When the B–Te complex (B$_{\mathrm{Ga}}$–Te$_{\mathrm{As}}$) in GaAs (gallium arsenide) (charge +1, atom: As with 1 B at 2.15 Å and 3 Ga at 2.49 to 2.50 Å, 2.1 Å from the defect) is calculated with HSE06 ΔSCF on r2SCAN geometries (remark: such values missed their lab check; one k-point can split like atoms by about 0.3 eV), the As 3d BE shift vs. pristine crystal is 0.50 eV.